Computed values

| formula | space group | functional | remark | magnetization M [μB/atom] |
|---|---|---|---|---|
| Cs2HgCoCl6 | Fm-3m | r2SCAN+rVV10 | - | 0.00 |
| LiNbB2H | Pmmn | r2SCAN meta-GGA | - | 0.00 |
| RaMn2Bi2 | #164 | r2SCAN meta-GGA | - | 0.00 |
| HfZrI6 | #189 | r2SCAN+rVV10 | - | 0.00 |
| HfZrPt2 | #38 | r2SCAN meta-GGA | - | 0.00 |
| Pb2ScNbO6 | Cm | r2SCAN+rVV10 | - | 0.00 |
| FeBr2F | #71 | r2SCAN+U+rVV10 | - | 0.00 |
| copper(I) tetrabromoaluminate | #112 | r2SCAN meta-GGA | - | 0.00 |
| Ti2NiRuSb2 | #122 | GGA-PBE | - | 0.00 |
| K4Ag5O10 | #10 | r2SCAN meta-GGA | the magnetic order is undecided | 0.05 |
| BaSr3S4 | #139 | r2SCAN meta-GGA | - | 0.00 |
| RbCd4Sb3 | #63 | r2SCAN+rVV10 | - | 0.00 |
| manganese antimony telluride | #166 | GGA-PBE | - | 0.00 |
| vacancy-ordered double perovskite cesium chloroplatinate | - | r2SCAN+rVV10 | - | 0.00 |
| RbPd2H2 | #139 | r2SCAN meta-GGA | - | 0.00 |
| Ba3SrFe4O10 | #5 | r2SCAN meta-GGA | - | 0.00 |
| Rb3WTe4 | #63 | r2SCAN+rVV10 | - | 0.12 |
| Rb2Fe2O5 | #199 | r2SCAN+U | - | 0.00 |
| Cs4PtTl4 | #215 | GGA-PBE | - | 0.00 |
| Mg2CoRh5B2 | P4/mbm | r2SCAN meta-GGA | - | 0.32 |
| BaSrFe4O8 | #149 | r2SCAN+U | - | 0.00 |
| Tl2Ba3O5Br2 | I4/mmm | r2SCAN meta-GGA | - | 0.00 |
| U2Rh3Si | R-3m | GGA-PBE | - | 0.53 |
| Lu3Pt5Al6 | #71 | r2SCAN meta-GGA | - | 0.00 |